Computed values

Crystal, Symmetry, System, Functional, Remark, Result
Ga2AlAs2Sb, I-4m2, "+1% biaxial strain in the (001) plane, other dimensions held", PET-MAD-S 1.6 (machine-learned potential), -, "energy relative to the unstrained cell 2.151 meV/atom; mean in-plane stress, positive in tension 1.363 GPa"
HfSTe, -, "ultrathin sheet, +0.5% equibiaxial in-plane strain", GGA-PBE, -, work function 4.6 eV
Pt2CuZn, Fm-3m, -, GGA-PBEsol, -, density 15.94 g/cm³; mean distance to the nearest neighbour 2.599 Å; lattice constant a 6.003 Å; mean distance from the Zn site to its 8 nearest neighbours 2.599 Å
HgZn2SeTe2, P3m1, at 4 GPa, CHGNet 0.3.0 (machine-learned potential), doubtful: it relaxed to a cell whose proportions differ from the given one's by over 8%, volume 27 Å³/atom